Calculated properties

Boltzmann equation in r2SCAN+rVV10 gives Bi3LuSr3 in P2_13 (temperature: 300) a r2SCAN BTE lattice thermal conductivity at room temperature, averaged over x, y and z of 0.62 W m-1 K-1, a lattice thermal conductivity along the least conductive direction at room temperature (BTE, r2SCAN) of 0.62 W m-1 K-1, a κL anisotropy (max/min) at room temperature from the r²SCAN phonon BTE of 1.00, a mean relative phonon linewidth at room temperature (BTE, r2SCAN) of 2.00 % and an off-diagonal fraction κOD/κL at room temperature (BTE, r2SCAN) of 25.56 %.
Boltzmann equation in r2SCAN+rVV10 gives ZnBe3Se4 in I-42m (temperature: 300) a r2SCAN BTE lattice thermal conductivity at room temperature, averaged over x, y and z of 26.59 W m-1 K-1, a lowest directional κL at room temperature (r2SCAN+vdW) of 25.7 W m-1 K-1, a κL anisotropy (max/min) at room temperature from the r²SCAN phonon BTE of 1.05, a mean relative phonon linewidth at room temperature (BTE, r2SCAN) of 0.44 % and an off-diagonal fraction κOD/κL at room temperature (BTE, r2SCAN) of 0.55 %.
Boltzmann equation in r2SCAN gives Ge9O3N10 in P2_1/m (temperature: 300) a r2SCAN BTE lattice thermal conductivity at room temperature, averaged over x, y and z of 21.92 W m-1 K-1, a minimum over directions of the r2SCAN lattice thermal conductivity (LTC) at room temperature of 8.41 W m-1 K-1, a κph anisotropy (most conductive over least conductive direction) at room temperature in r2SCAN of 5.7, a r2SCAN average phonon linewidth-to-frequency ratio at room temperature of 0.4 % and an off-diagonal fraction κOD/κL at room temperature (BTE, r2SCAN) of 1.68 %.
Boltzmann equation in r2SCAN gives NiPt3S4 in P42/m (temperature: 300) a r2SCAN BTE lattice thermal conductivity at room temperature, averaged over x, y and z of 26.79 W m-1 K-1, a lattice thermal conductivity along the least conductive direction at room temperature (BTE, r2SCAN) of 23.81 W m-1 K-1, a κL anisotropy (max/min) at room temperature from the r²SCAN phonon BTE of 1.19, a r2SCAN average phonon linewidth-to-frequency ratio at room temperature of 0.2 % and an off-diagonal fraction κOD/κL at room temperature (BTE, r2SCAN) of 0.44 %.
Boltzmann equation in r2SCAN predicts that W6MgO12 in R3 (temperature: 300) has a r2SCAN BTE lattice thermal conductivity at room temperature, averaged over x, y and z of 10.71 W m-1 K-1, a lattice thermal conductivity along the least conductive direction at room temperature (BTE, r2SCAN) of 8.46 W m-1 K-1, a κL anisotropy (max/min) at room temperature from the r²SCAN phonon BTE of 1.80, a mean relative phonon linewidth at room temperature (BTE, r2SCAN) of 1.12 % and an off-diagonal fraction κOD/κL at room temperature (BTE, r2SCAN) of 1.54 %.
Boltzmann equation in r2SCAN+rVV10 gives chalcopyrite AgInS2 in I-42d (temperature: 300) a r2SCAN BTE lattice thermal conductivity at room temperature, averaged over x, y and z of 0.70 W m-1 K-1, a lattice thermal conductivity along the least conductive direction at room temperature (BTE, r2SCAN) of 0.70 W m-1 K-1, a κL anisotropy (max/min) at room temperature from the r²SCAN phonon BTE of 1.01, a mean relative phonon linewidth at room temperature (BTE, r2SCAN) of 3.58 % and an off-diagonal fraction κOD/κL at room temperature (BTE, r2SCAN) of 16.87 %.
When GeTe (R3m) is measured, the thermal conductivity is 8 W/(m K) (rhombohedral, 300 K, total, p-type with high carrier concentration). Boltzmann equation in r2SCAN+rVV10 gives alpha-germanium monotelluride (temperature: 300) a r2SCAN BTE lattice thermal conductivity at room temperature, averaged over x, y and z of 3.88 W m-1 K-1, a lattice thermal conductivity along the least conductive direction at room temperature (BTE, r2SCAN) of 2.74 W m-1 K-1, a κL anisotropy (max/min) at room temperature from the r²SCAN phonon BTE of 1.62, a mean relative phonon linewidth at room temperature (BTE, r2SCAN) of 1.60 % and an off-diagonal fraction κOD/κL at room temperature (BTE, r2SCAN) of 2.00 %.
Boltzmann equation in r2SCAN predicts that Li2Ca3O4 in R-3m (temperature: 300, grain: 20) has a r2SCAN BTE lattice thermal conductivity at room temperature, averaged over x, y and z of 10.57 W m-1 K-1, a lattice thermal conductivity along the least conductive direction at room temperature (BTE, r2SCAN) of 9.45 W m-1 K-1, a κL anisotropy (max/min) at room temperature from the r²SCAN phonon BTE of 1.18, a mean relative phonon linewidth at room temperature (BTE, r2SCAN) of 2.28 %, an off-diagonal fraction κOD/κL at room temperature (BTE, r2SCAN) of 4.63 % and a mean phonon thermal conductivity κph at room temperature and 20 nm grain size calculated with the r2SCAN functional of 5.2 W m-1 K-1.